Crystal & Space group & Functional & Remark & Formation energy referenced to the Pm-3n phases of Mo3Co and W3Co [meV atom⁻¹] \\
\hline
MoW2Co & #40 & DFT (LDA) & doubtful & 4.811 \\